Calculated properties

1. beta-germanium nitride (P6_3/m): r²SCAN mean static permittivity 9.4, mean polar phonon 81 meV, mean phonon 59 meV; vs expt.: Ge3N4 (phase not stated): static permittivity 6.5 (film)
2. ordered Ga0.25Al0.75As (P-43m): r²SCAN mean static permittivity 10.9, mean polar phonon 44 meV, mean phonon 28 meV